Calculated properties

AlIn5Sb6 (Pm, No. 6) / r2SCANh / calculated lowest direct bandgap: 0.729 eV
PtCsO6I (P312, No. 149) / DFT-HSE06 / calculated lowest direct bandgap: 3.607 eV
Ga4B3As7 (R3m) / DFT-r2SCAN / calculated lowest direct bandgap: 0.446 eV
GeSe3 (P21/m, No. 11), +1.6% biaxial strain in the (001) plane / DFT-HSE06 / calculated lowest direct bandgap: 0.593 eV